{"formula": "ordered Si0.75Ge0.25O2", "sg": "#5", "xc": "rigid-ion Morse (force field)", "volume [Å³ per atom]": 14.5}
{"formula": "GaScCdSe2Te2", "sg": "#5", "xc": "DFT (LDA)", "remark": "doubtful", "hole mass (harmonic mean over directions) [m_e]": 1.337}
{"formula": "V2ZrHfGe2", "sg": "#107", "xc": "DFT (r2SCAN)", "lowest optical phonon at the zone centre (negative if imaginary) [cm⁻¹]": 115.7}
{"formula": "Li2KSb", "sg": "#225", "xc": "DFT (PBEsol)", "formation energy [eV per atom]": -0.52}